Computed values

crystal & space group & system & theory & remark & result \\
\hline
Ag$_3$AuIn$_2$Ni$_6$ & P3m1, #156 & - & PBEsol & - & heat of formation 0.10 eV/atom \\
HfPd2Si2 & I4/mmm & (100) surface, 7.8 Å film & r²SCAN & - & D(E) averaged from about 0.2 eV below to about 0.2 eV above E$_F$ 0.577 states/eV per atom \\
Ga2AlAs3 & C2 & - & LDA & - & lowest ω$_{opt}$(Γ) (< 0 if imaginary) 75.94 1/cm \\
Cd2ZnSeTe2 & Cmc21 & (010) surface, 3.8 Å film & r²SCAN & - & surface energy γ 0.24 J/m² \\
Pd$_7$Sb$_2$Sn & I4/mmm, #139 & point defect $\mathrm{V_{Pd}}$ (q = 0) (8-fold site), supercell of 30 atoms & r²SCAN & - & D(E) averaged from about 0.4 eV below to about 0.4 eV above E$_F$ 0.361 states/eV per atom \\
NNbO$_2$Sr & P4mm, #99 & point defect $\mathrm{C_{N}}$, 1-in-8 replacement & r²SCAN & - & a-axis lattice constant 3.951 Å; c lattice constant 4.482 Å; avg. dopant–NN distance 1.863 Å; per-atom volume change ΔV/V$_0$ -0.356 % \\
Al$_3$Ge$_2$La & P6$_3$/mmc, #194 & - & r²SCAN & - & a-axis lattice constant 4.562 Å; c lattice constant 13.37 Å \\
ordered Cd$_{0.5}$Zn$_{0.5}$O (100) & Pna2$_1$, #33 & 11.8 Å slab & r²SCAN & - & surface energy γ 0.96 J/m² \\
AuLaN & P4/nmm, #129 & - & r²SCAN & - & D(E) averaged from about 0.4 eV below to about 0.4 eV above E$_F$ 0.289 states/eV per atom \\
FeCr2S4 & C2/m & (001) surface, 15.3 Å film & r²SCAN & doubtful: the result may have an error that comes from the set-up or the analysis & electron work function 5.11 eV \\
AgAu$_5$ & P4/mmm, #123 & point defect $\mathrm{V_{Au}}$ (q = 0) (site 3 of 3), supercell of 24 atoms & HSE06 & - & D(E) averaged from about 0.4 eV below to about 0.4 eV above E$_F$ 0.247 states/eV per atom \\
AlMo$_2$Ti (110) & F-43m, #216 & 6.6 Å slab & r²SCAN+rVV10 & - & D(E) averaged from about 0.2 eV below to about 0.2 eV above E$_F$ 0.716 states/eV per atom \\
Ge$_2$RuZr$_2$ (100) & P4/mbm, #127 & 16.1 Å slab & HSE06 & - & D(E) averaged from about 0.2 eV below to about 0.2 eV above E$_F$ 0.418 states/eV per atom \\
B2 PdSc & - & point defect $\mathrm{V_{Sc}}$ (q = 0), supercell of 32 atoms & HSE06 & - & D(E) averaged from about 0.4 eV below to about 0.4 eV above E$_F$ 0.508 states/eV per atom \\
AlCu$_4$Ti$_2$W (010) & P2$_1$/m, #11 & 8.4 Å slab & HSE06 & - & electron work function 3.76 eV \\
ordered SnS$_{1.5}$Te$_{0.5}$ & P3m1, #156 & point defect $\mathrm{Bi_{Te}}$, 1-in-4 replacement & r²SCAN+rVV10 & - & D(E) averaged from about 0.4 eV below to about 0.4 eV above E$_F$ 0.235 states/eV per atom \\